Calculated properties

compound; symmetry; system; method; remark; formation energy [eV]
Ti₂WMn₃; P4/mmm, tetragonal; W_Mn⁰ defect (8-fold site), 24-atom cell, from the pure elements; PET-OMat-S (machine-learned potential); -; 1.37
ordered Sn₀.₅Ge₀.₅Se₀.₁₂₅Te₀.₈₇₅; P1, triclinic; Te_Ge⁰ defect (site 2 of 4), 32-atom cell, from the pure elements; MACE-MPA-0 (machine-learned potential); -; 0.61
K₄OBr₂; I4/mmm, tetragonal; V_O⁰ defect, 35-atom cell, from the pure elements; r2SCAN; -; 5.04
ordered Hf₀.₇₅Ti₀.₂₅S₀.₅Se₁.₅; C2/m, monoclinic; V_Hf⁰ defect (next to 4 S and 2 Se), 36-atom cell, from the pure elements; LDA; doubtful: it includes the strain energy of another functional's geometry; 7.53
Hf₆CuAs₂; P31m, trigonal; V_As⁰ defect, 27-atom cell, from the pure elements; r2SCAN; -; 4.87
Cd₂Zn₅Te₇; R3m, rhombohedral; V_Cd⁰ defect (site 1 of 2), 42-atom cell, from the pure elements; PBEsol; -; 1.94
In2Ga5AlP8; P3m1; neutral In-on-Ga antisite (site 3 of 5), 48-atom cell, from the pure elements; PET-OMat-S (machine-learned potential); -; 0.39
PtNiAl2; I-4m2; neutral Pt vacancy, 36-atom cell, from the pure elements; OFR2; doubtful: it includes the strain energy of another functional's geometry; 2.44
ordered In₀.₅Ga₀.₃₇₅Al₀.₁₂₅Se; P4̄2m, tetragonal; V_Ga⁰ defect (site 3 of 3), 32-atom cell, from the pure elements; r2SCAN; -; 3.37
Al₂BiSbO₈; Cmmm, orthorhombic; V_Al⁰ defect, 24-atom cell, from the pure elements; r2SCAN+rVV10; doubtful: it includes the strain energy of another functional's geometry; 14.17
FePtNi₂; P4/mmm, tetragonal; Fe_Ni⁰ defect, 32-atom cell, from the pure elements; PBEsol; -; 0.09
Ba₂SrMg; P4mm, tetragonal; V_Ba⁰ defect (12-fold site), 32-atom cell, from the pure elements; PET-MAD-S 1.6 (machine-learned potential); -; 0.75
TiCrCo₂; P4/mmm, tetragonal; Co_Cr⁰ defect, 32-atom cell, from the pure elements; PBEsol; -; 0.10
Cu₂InSe₂S; Cc, monoclinic; V_Se⁰ defect (next to 3 Cu and 1 In), 36-atom cell, from the pure elements; r2SCAN; -; 1.99
Cu₂Si; P6̄2m, hexagonal; V_Cu⁰ defect (12-fold site), 27-atom cell, Si-rich; r2SCAN; -; 0.24
ZrTiNbN3; C2/c; neutral Nb-on-Zr antisite, 36-atom cell, from the pure elements; r2SCAN; -; 1.43